{"formula": "Ta3Al2N", "sg": "P4132, cubic", "xc": "PBEsol", "theoretical energy gap [eV]": 0.0}
{"formula": "Ni5Rh6", "sg": "P-1, triclinic", "xc": "r2SCAN", "theoretical energy gap [eV]": 0.0}